| Formula | Symmetry | Case | Functional | Remark | Result |
|---|---|---|---|---|---|
| undoped tetragonal Hf0.25Zr0.75O2 (P42/nmc) with charge-uncompensated vacancies on 1.56% of O sites | - | stress-free, one quasi-random Zr24Hf8O63 cell | r²SCAN | not checked against measurements | smallest pseudocubic lattice constant 5.082 Å; pseudocubic lattice parameter bpc, with apc ≤ bpc ≤ cpc 5.082 Å; longest pseudocubic lattice parameter 5.215 Å |
| near-interfacial V_O in an amorphous Al2O3/InGaZn4O7 bilayer, both layers amorphous | - | 6.7 Å into the amorphous InGaZn4O7 from interface 2, at a site bonded to 1 Ga + 1 In + 1 Zn | HSE06 | one site in one model; a metastable level; the glass itself may hold the carrier; not converged with the cell's size; a lower structure may be missing; this method missed its lab check | (+2/+1) charge transition level above the VBM of amorphous InGaZn4O7 2.09 eV; E_CBM(a-InGaZn4O7) − ε(+2/+1) 0.38 eV; (+2/+1) charge transition level above the VBM of amorphous Al2O3 2.38 eV; E_CBM(a-Al2O3) − ε(+2/+1) 3.06 eV |
| gas-phase dissociative ionization e⁻ + RuCp(CO) → Ru(CO) + Cp⁺ + 2 e⁻ | - | - | r2SCAN-D4//ωB97X-D3(BJ) | not checked against measurements | 0 K thermochemical limit for the reaction 11.69 eV |
| SiI3N(C(CH3)(NCH(CH3)2))(CH(CH3)2)* → iPr-amd* + SiI3* on the Co/Si-terminated CoSi(100) surface | - | iPr-amd: N,N'-diisopropylacetamidinate | optB88-vdW//rev-vdW-DF2 | not checked against measurements; an adsorbate has partly split; a lower, chelated state may have been missed | reaction energy E_rxn, non-interacting separate adsorbates -1.54 eV |
| zincblende Ge0.5Si0.5 | No. 216 | W_i defect, ordered model, neutral, 1e20 defects/cm³ | HSE06 (partly with r2SCAN force constants) + T-matrix and Boltzmann transport | the same calculation in r2SCAN missed its lab check; from a small supercell, whose images affect the defect strongly; the real, disordered material conducts heat much less well | mean defect scattering rate of 0.5 THz phonons 0.071 ns⁻¹; mean defect scattering rate of 1 THz phonons 1.3 ns⁻¹; mean defect scattering rate of 1.5 THz phonons 9.0 ns⁻¹; mean defect scattering rate of 2 THz phonons 45 ns⁻¹; mean defect scattering rate of 3 THz phonons 150 ns⁻¹; mean defect scattering rate of 4 THz phonons 140 ns⁻¹ |
| TiF2* + H* → TiF* + HF* step on the (100) surface of TiN with mixed N/Ti termination | - | - | r2SCAN+rVV10//rev-vdW-DF2 | the same calculation in rev-vdW-DF2 missed its lab check; freeing the products takes more than this barrier; a reactant or product has no intact minimum | activation energy relative to the separately adsorbed reactants 2.84 eV |
| cubic Sc2O3 | Ia-3 | interstitial H next to interstitial H, in its lowest form at each charge | HSE06 | the pair may not be bound; not checked against measurements | Ω_rel for q = +2 with EF at the valence-band maximum 5.8 Å³; charge-state +2 relaxation volume, Fermi level pinned to the conduction band edge 8.4 Å³; minimum dE_f/dε over defect orientations for biaxial tensile strain in the (001) plane, q = +2, EF at the VBM -112 meV/%; biaxial strain coefficient of the defect formation energy ((001) plane, tensile positive), highest value over all orientations, charge state +2, Fermi energy at the valence-band edge -53 meV/%; strain sensitivity of the defect formation energy under [110] uniaxial tensile stress, signed minimum over orientations (q = +2, Fermi level at VBM) -59 meV/%; formation energy change per unit tensile strain under [110] uniaxial stress, highest value over orientations, q = +2, EF at the valence band maximum -18 meV/% |
| gaseous (hexafluoroacetylacetonato)(vinyltrimethylsilane)copper (Cu(hfac)(vtms)) | - | F atom (bonded to C; one of 6 alike), isolated molecule | r2SCAN ΔSCF on r2SCAN+rVV10 geometries | its lab check passed, but lacked some of these elements | F 1s ionization potential (IP, relative to vacuum, aligned to one experimental line) 693.86 eV; EB(F 1s) − EB(F 1s, F bonded to H in HF gas) -0.44 eV; F 1s CLS in the initial-state approximation, relative to F bonded to H in isolated HF molecules 1.31 eV; core-hole screening part of the F 1s CLS relative to F bonded to H in an isolated HF molecule -1.75 eV |
| the reaction Ru(EtCp)(dmpd)(g) + chd(g) → Ru(s) + cyclo[C(CHCH3)CHCHCHCH](g) + cyclo[CH2CH2CH2CH2CHCH](g) + 2 CH3CCH(g) + 1/2 C2H4(g) | - | chd: 1,3-cyclohexadiene, dmpd: 2,4-dimethylpentadienyl | ωB97M(2) with measured sublimation enthalpies | the same calculation in ωB97M-V missed its lab check | enthalpy of reaction at 298 K 3.98 eV |
| cubic metallic rhodium (Rh) | No. 225 | freestanding 1.35-nm-thick (110)-oriented thin film, 10 atomic layers, 300 K, current along [001] | PBEsol on rescaled r2SCAN geometries | not checked against measurements; functionals differ widely on its moments | ballistic-limit G/W (chemical potential shift Δμ = -0.2 eV) 24.2 G₀/nm; ballistic-limit G/W (chemical potential shift Δμ = -0.1 eV) 23.4 G₀/nm; ballistic-limit G/W (chemical potential shift Δμ = +0.1 eV) 25.7 G₀/nm; ballistic-limit G/W (chemical potential shift Δμ = +0.2 eV) 28.1 G₀/nm |
| SiFN(CH3)2 adsorbate on the silicon-terminated (111) face of TiSi2 in the C54 structure | - | - | RPBE//rev-vdW-DF2 | the same calculation in rev-vdW-DF2 missed its lab check | E_form relative to CH4, NH3, SiH4, HF and H2 gases 1.06 eV |
| Ge | Fd-3m | interstitial Ag at the coherent twin boundary on (111), charge +1 | r2SCAN (VASP) | - | Bader charge of Ag at the lowest-energy site in the fault 0.2 e; minimum Ag–Ge separation for the most stable site within the fault 2.713 Å; Q_Bader(Ag), far from the fault 0.1 e; smallest silver–germanium separation well away from the fault 2.597 Å |
| wurtzite GaN with Mg on 16.7% of the cation sites and Hf on 16.7% of the cation sites | - | (0001) film at -2% biaxial strain, one quasi-random Ga32Mg8Hf8N48 cell | LDA | not checked against measurements | c-axis longitudinal acoustic velocity with piezoelectric stiffening 6.82 km/s |
| gas-phase dissociative ionization e⁻ + GeMe2(NMe2) → GeMe2 + NMe2⁺ + 2 e⁻ | - | - | PBE0-D3(BJ)//ωB97X-D3(BJ) | not checked against measurements; a structure keeps a stray imaginary mode; a ground state's spin is unsure; the ion is taken intact, though it has a lower isomer | 0 K thermochemical limit for the reaction 10.72 eV |
| gas-phase reaction MoHBr4 → MoBr3 + HBr | - | - | ωB97M(2)//PBE0-D3(BJ) | not checked against measurements; the products need a change of spin | ΔH‡ (298 K), one step 109.4 kJ/mol |
| gaseous Sr(OH) | - | name: hydroxostrontium | ωB97X-D3(BJ) | - | harmonic frequency ω_1 (of 4 modes, lowest first) 383 cm⁻¹; harmonic frequency ω_2 (of 4 modes, lowest first) 390 cm⁻¹; harmonic frequency ω_3 (of 4 modes, lowest first) 537 cm⁻¹; harmonic frequency ω_4 (of 4 modes, lowest first) 3989 cm⁻¹ |
| LaGeI | P-3m1 | r2SCAN structure | r²SCAN | without dispersion, so weakly bound layers or chains may lie too far apart | average Fermi velocity 5.35 ×10⁵ m/s |
| *BH2N(C(CH3)(NCH(CH3)2))(CH(CH3)2) → *iPr-amd + *BH2 step on copper (111) | - | iPr-amd: N,N'-diisopropylacetamidinate | RPBE//rev-vdW-DF2 | not checked against measurements | reaction energy E_rxn, non-interacting separate adsorbates 1.03 eV |
| electron-impact ion-pair formation from gas-phase CF2ICF2I giving CF2ICF2⁺ and I⁻ | - | parent molecule: tetrafluoro-1,2-diiodoethane | r2SCAN-D4//ωB97X-D3(BJ) | not checked against measurements | 0 K thermochemical limit for the reaction 7.46 eV |
| second transition state in the aqueous oxidation of the Ge-Si bond of GeH2(SiH3)-SiH3 (a cluster model of SiGe) by HO2⁻ | - | 6 further explicit waters, etchant at 1 mol/L, multistep oxidation; at this point: Ge-O forms, Ge-Si breaks, O-O breaks and H transfer | ωB97M-V/SMD//B3LYP-D4 | - | Ge-Si Wiberg bond order (bond to the leaving group) 0.50; intrinsic atomic orbital partial charge on the central germanium atom -0.11 e; intrinsic atomic orbital (IAO) charge of the departing silicon 0.79 e; WBI of the forming Ge–O bond 0.15 |
| CrB-type ScSi | Cmcm | r2SCAN structure, axes c < a < b | r²SCAN | - | ballistic-limit conductance per cross-sectional area, current crossing the (001) plane 0.819 ×10¹⁵ S/m²; ballistic-limit conductance per cross-sectional area, current crossing the (100) plane 0.251 ×10¹⁵ S/m²; ballistic-limit conductance per cross-sectional area, current crossing the (010) plane 0.321 ×10¹⁵ S/m²; ballistic-limit conductance per cross-sectional area, current crossing the (110) plane 0.269 ×10¹⁵ S/m²; ballistic-limit conductance per cross-sectional area, current crossing the (101) plane 0.628 ×10¹⁵ S/m²; ballistic-limit conductance per cross-sectional area, current crossing the (011) plane 0.773 ×10¹⁵ S/m² |
| silicon (Si) | - | nearest-neighbor N_i–N_i pair, in its lowest form at each charge | HSE06 | - | V_rel (q = 0) 13.5 Å³; min. slope of formation energy vs. (001) biaxial tensile strain across orientational variants of the defect, charge 0 -204 meV/%; largest (most positive or least negative) strain derivative of the formation energy among defect orientations, (001) biaxial tension, q = 0 97 meV/%; minimum ∂E_form/∂ε over orientations, uniaxial tension along [110] with lateral relaxation, charge state 0 -156 meV/%; strain derivative of the defect formation energy for uniaxial stress along [110] (tensile strain positive), charge state 0, maximum over defect orientations 83 meV/% |
| free-standing InSe monolayer with Ge at the Se site | - | - | HSE06 | such values missed their lab check | (2+/+) thermodynamic transition level above the valence band edge -0.03 eV; (2+/+) thermodynamic transition level below the conduction band edge 2.29 eV; ε(+2/+1) − E_vac -6.46 eV; (+/0) thermodynamic transition level above the valence band edge 0.34 eV; donor ionization energy (+/0) 1.93 eV; ε(+1/0) − E_vac -6.09 eV |
| CH3CH2CH2CH adsorbed on Al-terminated γ-TiAl(110) | - | - | rev-vdW-DF2 | - | nearest surface Al distance from adsorbate C 2.19 Å; nearest surface Ti distance from adsorbate C 2.26 Å; nearest surface Ti distance from adsorbate H 1.95 Å; d(C–H) in the adsorbate 1.16 Å; longest intra-adsorbate C-C bond length 1.55 Å |